DFT results

Task: estimate the transition-state theory on r2SCAN+rVV10 result for tricarbonyl(trimethylenemethane)ruthenium adsorbed on a full inhibitor layer of pivalic acid (bound by tBuCOOH + OH* → C5H9O2* + H2O; 0.7 per nm²) on SiOCH, modeled as methylated amorphous SiO$_{2}$ with 2.8 Si-CH$_{3}$ and 1.4 OH per nm² (1.45 nm² supercell) (remark: not checked against measurements; one patch of a glass that a learned potential made; the slab may have a lower form; with estimated vibrations).
Answer: log10 of the rate constant of molecular desorption in s⁻¹ (150 °C) 12.3